Calculated properties

## monoclinic disilver carbonate [C2/c]
r²SCAN+rVV10 results
average atomic basin volume of silver from Bader analysis: 17.4 Å³
average atomic basin volume of carbon from Bader analysis: 3.0 Å³
average atomic basin volume of oxygen from Bader analysis: 12.0 Å³